DD-r²SCAN gives the boron interstitial in α-quartz silica in #154 (net spin 1 μB at charge +2 and 0 μB at charge +1, in a metastable form at charge +1) (remark: one charge is never the lowest (negative U)) a mass-weighted lattice relaxation ΔQ between the +2 and +1 charge states of 6.88 amu^½ Å and a maximum ionic displacement between the +2 and +1 charge states of 0.74 Å.
DD-r²SCAN gives interstitial W in alpha-Al2O3 in R-3c (net spin 1 μB at charge -1 and 0 μB at charge -2) (remark: one charge is never the lowest (negative U)) a mass-weighted lattice relaxation ΔQ between the -1 and -2 charge states of 1.29 amu^½ Å and a maximum ionic displacement between the -1 and -2 charge states of 0.10 Å.